First-principles data

1. bare Mo(110), MoCl5 adsorbed on a full inhibitor layer of hexanethiol (bound by HexSH → C6H13S* + ½ H2; 5.9 per nm²), 1.54 nm² cell, gas at 10 Pa: transition-state theory on r2SCAN+rVV10 (remark: not checked against measurements; each molecule is taken to wait as the bound ion; the adsorbed precursor is ionized, so this holds only at about one per cell; with estimated vibrations) log10(equilibrium coverage) of the molecularly adsorbed species at 400 °C, as a fraction of sites and with reactions neglected -2.9
2. Cu(100) with 0.5 ML Cl in fourfold hollows, c(2×2), RuO4 adsorbed, supercell area of 1.01 nm²: RPBE//r2SCAN+rVV10 (remark: not checked against measurements) ΔE_ads for the molecularly adsorbed state (negative = stable) 0.20 eV
3. amorphous HfO2 with 6.7 OH/nm², (dimethylamino)dimethyl(3,3,3-trifluoropropyl)silane adsorbed, at a gas pressure of 10 Pa, in a 1.19 nm² simulation cell: transition-state theory on r2SCAN+rVV10 (remark: not checked against measurements; one patch of a glass that a learned potential made) log10(equilibrium coverage) of the molecularly adsorbed species at 250 °C, as a fraction of sites and with reactions neglected -4.1
4. clean W(110), reaction HfCp2Cl2 → C10H9Cl2Hf* + H* (by C-H scission; HfCp2Cl2 = dichlorobis(cyclopentadienyl)hafnium) at a full inhibitor layer of butanethiol (bound by BuSH → C4H9S* + ½ H2; 6.1 per nm²), supercell area of 1.48 nm²: optB88-vdW//r2SCAN+rVV10 (remark: not checked against measurements; from a constrained structure, not a true saddle; the inhibitors move aside, over an unknown barrier) transition-state energy referenced to the reactants at infinite separation 6.86 eV, E_TS − E_IS, with the adsorbed state as initial state (IS) 7.38 eV, shift of the transition-state energy by the inhibitor, inhibited less uninhibited surface, each at its best site 8.40 eV